Computed values

r2SCAN predicts that the (110) surface of cubic nickel silicide NiSi64 [P-43m, no. 215] (NiSi16-terminated, with 16 Si beneath, from the bulk band edges) has an ionization energy of 5.0 eV. r2SCAN with HSE06 band edges predicts that hydrogen in an interstitial position (H_i) in brookite (titania) (optimal growth conditions for forming the defect) (remark: further charges may be stable) has a formation energy with Fermi level at valence band top (charge +1) of -2.25 eV and a formation energy with Fermi level at valence band top (charge -1) of 5.97 eV. r2SCAN predicts that the (101) surface of tetragonal strontium iron oxide Sr2FeO4 [I4/mmm, no. 139] (FeO-terminated, with O beneath) has a work function of 4.7 eV. r2SCAN+rVV10 with HSE06 band edges predicts that arsenic on the aluminum site (AsAl) in orthorhombic strontium aluminum arsenide Sr3AlAs3 [Cmce, no. 64] has a transition level above valence band (-1/-2) of 1.35 eV and a transition level below conduction band (-1/-2) of 0.23 eV. HSE06 gives the (10-1) surface of monoclinic Sb3AsSe6 [P21/m, no. 11] (Se-terminated, with Sb beneath, from the bulk band edges) an electron affinity of 4.8 eV. HSE06 gives the (101) surface of orthorhombic vanadium monoxide [Pmmn, no. 59] (VO-terminated, with VO beneath, from the bulk band edges) an ionization energy of 2.6 eV. HSE06 gives substitutional chlorine on the oxygen site (ClO) in tetragonal praseodymium oxytelluride [I4/mmm, no. 139] (remark: 4f levels left out) a transition level above valence band (+1/0) of 2.29 eV and a transition level below conduction band (+1/0) of 0.07 eV. HSE06 predicts that a substitutionally disordered alloy of CuAlTe1.5S0.5 [I-42d, no. 122] has a computed band gap of 2.0 eV. r2SCAN+rVV10 with HSE06 band edges predicts that a missing silver atom (VAg) in hexagonal CaAgBi intermetallic [P63mc, no. 186] (optimal growth conditions for forming the defect) (remark: Its formation energy is below zero at every Fermi level, so either the crystal takes up this defect in bulk, or a competing phase that would limit it isn't listed) has a formation energy with Fermi level at valence band top (charge 0) of -0.38 eV and a formation energy with Fermi level at valence band top (charge -1) of -0.38 eV. r2SCAN gives the (001) surface of orthorhombic Dy3Cu4Sn4 intermetallic [Immm, no. 71] (Dy-terminated, with 2 Cu beneath) a work function of 3.0 eV. r2SCAN+rVV10 gives rhombohedral AlGeS [R-3m, no. 166] an exfoliation energy of 15.3 meV/Å², an exfoliation energy of 31 meV/atom, a layer ionisation energy of 4.09 eV and a layer electron affinity of 3.38 eV. r2SCAN+rVV10 predicts that monoclinic rhodium bismuth telluride Rh3Bi2Te2 [C2/m, no. 12] has an energy of formation of -0.3 eV/atom.